First-principles data

r2SCAN+rVV10 gives Ca3SbP [Pnma, #62] (at 600 K) a frequency below which heat is carried (50%) of 114 cm-1 and a frequency below which heat is carried (90%) of 242 cm-1.